Computed values

| Crystal | Space group | Functional | Result |
|---|---|---|---|
| trigonal TiMo2CoP4 | P-3m1 | r²SCAN | Vzz at the Ti nucleus -1.21 ×10²¹ V/m²; electric field gradient asymmetry η at the titanium nucleus 0.00; Ti quadrupolar coupling magnitude 7.24 MHz; Ti NQR frequency ν_NQR (highest line) 1.55 MHz; Vzz at the Mo nucleus -5.07 ×10²¹ V/m²; electric field gradient asymmetry η at the molybdenum nucleus 0.00 |
| monoclinic ordered Na0.5Li0.5CuO2 | Cm | r²SCAN | Vzz at the Na nucleus 1.55 ×10²¹ V/m²; electric field gradient asymmetry η at the sodium nucleus 0.14; Na quadrupolar coupling magnitude 3.91 MHz; Na NQR frequency ν_NQR (highest line) 1.96 MHz; Vzz at the Li nucleus 0.199 ×10²¹ V/m²; electric field gradient asymmetry η at the lithium nucleus 0.88 |
| tetragonal LaMnC | P4/nmm | r2SCAN+rVV10 | Vzz at the La nucleus -19.8 ×10²¹ V/m²; electric field gradient asymmetry η at the lanthanum nucleus 0.00; La quadrupolar coupling magnitude 98.4 MHz; La NQR frequency ν_NQR (highest line) 21.1 MHz; Vzz at the Mn nucleus 3.47 ×10²¹ V/m²; electric field gradient asymmetry η at the manganese nucleus 0.00 |
| MgZrSb | P4/nmm | r²SCAN | Vzz at the Mg nucleus -1.72 ×10²¹ V/m²; electric field gradient asymmetry η at the magnesium nucleus 0.00; Mg quadrupolar coupling magnitude 8.26 MHz; Mg NQR frequency ν_NQR (highest line) 2.48 MHz; Vzz at the Zr nucleus 2.47 ×10²¹ V/m²; electric field gradient asymmetry η at the zirconium nucleus 0.00 |
| Y6PaO12 | R-3 | r²SCAN | Vzz at the Y nucleus -6.37 ×10²¹ V/m²; electric field gradient asymmetry η at the yttrium nucleus 0.63 |
| orthorhombic Ni9AlB8 | Cmcm | r²SCAN | Vzz at the Al nucleus 1.08 ×10²¹ V/m²; electric field gradient asymmetry η at the aluminum nucleus 0.02; Al quadrupolar coupling magnitude 3.83 MHz; Al NQR frequency ν_NQR (highest line) 1.15 MHz |
| rhombohedral W2Be17 | R-3m | r²SCAN | Vzz at the W nucleus 13.0 ×10²¹ V/m²; electric field gradient asymmetry η at the tungsten nucleus 0.00 |
| rhombohedral KAcO2 | R-3m | r²SCAN | Vzz at the K nucleus -1.14 ×10²¹ V/m²; electric field gradient asymmetry η at the potassium nucleus 0.00; K quadrupolar coupling magnitude 1.67 MHz; K NQR frequency ν_NQR (highest line) 0.833 MHz; Vzz at the Ac nucleus 41.4 ×10²¹ V/m²; electric field gradient asymmetry η at the actinium nucleus 0.00 |
| hexagonal ordered Ba0.5Sr0.5InSn | P6_3/mmc | r²SCAN | Vzz at the Sn nucleus -5.47 ×10²¹ V/m²; electric field gradient asymmetry η at the tin nucleus 0.00 |
| ScZrZn | I4mm | r²SCAN | Vzz at the Sc nucleus -0.83 ×10²¹ V/m²; electric field gradient asymmetry η at the scandium nucleus 0.00; Sc quadrupolar coupling magnitude 4.44 MHz; Sc NQR frequency ν_NQR (highest line) 0.951 MHz; Vzz at the Zr nucleus 0.71 ×10²¹ V/m²; electric field gradient asymmetry η at the zirconium nucleus 0.00 |
| orthorhombic Mn5Rh6Sb | Immm | r²SCAN | Vzz at the Sb nucleus 0.94 ×10²¹ V/m²; electric field gradient asymmetry η at the antimony nucleus 0.16; Sb quadrupolar coupling magnitude 12.3 MHz; Sb NQR frequency ν_NQR (highest line) 3.67 MHz |
| BaSnI4 | C2/m | r2SCAN+rVV10 | Vzz at the Ba nucleus 4.10 ×10²¹ V/m²; electric field gradient asymmetry η at the barium nucleus 0.92; Ba quadrupolar coupling magnitude 23.4 MHz; Ba NQR frequency ν_NQR (highest line) 13.3 MHz; Vzz at the Sn nucleus -2.16 ×10²¹ V/m²; electric field gradient asymmetry η at the tin nucleus 0.85 |
| rhombohedral Y2BiSe | R-3m | r2SCAN+rVV10 | Vzz at the Se nucleus -3.76 ×10²¹ V/m²; electric field gradient asymmetry η at the selenium nucleus 0.00 |
| orthorhombic SrAgGa3 | Cmcm | r²SCAN | Vzz at the Sr nucleus 1.52 ×10²¹ V/m²; electric field gradient asymmetry η at the strontium nucleus 0.89; Sr quadrupolar coupling magnitude 11.2 MHz; Sr NQR frequency ν_NQR (highest line) 1.75 MHz; Vzz at the Ag nucleus 6.28 ×10²¹ V/m²; electric field gradient asymmetry η at the silver nucleus 0.30 |
| rhombohedral Ti2V(PO4)3 | R-3c | r2SCAN+U | Vzz at the Ti nucleus -4.49 ×10²¹ V/m²; electric field gradient asymmetry η at the titanium nucleus 0.00; Ti quadrupolar coupling magnitude 26.8 MHz; Ti NQR frequency ν_NQR (highest line) 5.75 MHz; Vzz at the V nucleus -0.91 ×10²¹ V/m²; electric field gradient asymmetry η at the vanadium nucleus 0.00 |
| NiPd3Sb8 | R-3 | r²SCAN | Vzz at the Ni nucleus -2.22 ×10²¹ V/m²; electric field gradient asymmetry η at the nickel nucleus 0.00; Ni quadrupolar coupling magnitude 8.69 MHz; Ni NQR frequency ν_NQR (highest line) 4.34 MHz; Vzz at the Pd nucleus -2.44 ×10²¹ V/m²; electric field gradient asymmetry η at the palladium nucleus 0.34 |
| monoclinic BaF3 | P2_1/m | r²SCAN | Vzz at the Ba nucleus 5.78 ×10²¹ V/m²; electric field gradient asymmetry η at the barium nucleus 0.03; Ba quadrupolar coupling magnitude 33.0 MHz; Ba NQR frequency ν_NQR (highest line) 16.5 MHz |
| monoclinic Sr2InRuO6 | P2_1/c | r²SCAN | Vzz at the Sr nucleus -4.33 ×10²¹ V/m²; electric field gradient asymmetry η at the strontium nucleus 0.64; Sr quadrupolar coupling magnitude 31.9 MHz; Sr NQR frequency ν_NQR (highest line) 5.14 MHz; Vzz at the In nucleus 0.72 ×10²¹ V/m²; electric field gradient asymmetry η at the indium nucleus 0.51 |
| LaRhPb | P-62m | r²SCAN | Vzz at the La nucleus 5.32 ×10²¹ V/m²; electric field gradient asymmetry η at the lanthanum nucleus 0.91; La quadrupolar coupling magnitude 26.5 MHz; La NQR frequency ν_NQR (highest line) 5.17 MHz; Vzz at the Pb nucleus 18.2 ×10²¹ V/m²; electric field gradient asymmetry η at the lead nucleus 0.81 |
| BaAc2TiN4 | Cmcm | r²SCAN | Vzz at the Ba nucleus 7.72 ×10²¹ V/m²; electric field gradient asymmetry η at the barium nucleus 0.49; Ba quadrupolar coupling magnitude 44.1 MHz; Ba NQR frequency ν_NQR (highest line) 22.9 MHz; Vzz at the Ac nucleus -12.0 ×10²¹ V/m²; electric field gradient asymmetry η at the actinium nucleus 0.52 |
| triclinic C15H9BrN6O8 | P-1 | r2SCAN+rVV10 | Vzz at the Br nucleus -0.90 ×10²¹ V/m²; electric field gradient asymmetry η at the bromine nucleus 0.48; Br quadrupolar coupling magnitude 6.70 MHz; Br NQR frequency ν_NQR (highest line) 3.48 MHz |
| GdLu7O12 | I212121 | r²SCAN | Vzz at the Gd nucleus -16.5 ×10²¹ V/m²; electric field gradient asymmetry η at the gadolinium nucleus 0.65; Gd quadrupolar coupling magnitude 506 MHz; Gd NQR frequency ν_NQR (highest line) 270 MHz |
| tetragonal CuAuGa4 | P4/mmm | r²SCAN | Vzz at the Ga nucleus 2.29 ×10²¹ V/m²; electric field gradient asymmetry η at the gallium nucleus 0.58; Ga quadrupolar coupling magnitude 9.46 MHz; Ga NQR frequency ν_NQR (highest line) 4.99 MHz |
| BaFeZnGa2 | P4/mmm | r²SCAN | Vzz at the Zn nucleus -10.4 ×10²¹ V/m²; electric field gradient asymmetry η at the zinc nucleus 0.00; Zn quadrupolar coupling magnitude 30.8 MHz; Zn NQR frequency ν_NQR (highest line) 9.23 MHz; Vzz at the Ga nucleus -15.5 ×10²¹ V/m²; electric field gradient asymmetry η at the gallium nucleus 0.27 |